Simulation summary

When CrScO2 (P2/c) is calculated with hybrid DFT (HSE06), the theoretical least direct gap is 0.95 eV. We ran r2SCAN+rVV10 on Mn2SBr2 (I-4m2) and found that its energy of formation is -1.12 eV/atom.